{"compound": "ZnMn2Te4", "space_group": "#227", "method": "r2SCAN meta-GGA", "magnetic moment per atom [Bohr magnetons per atom]": 1.14}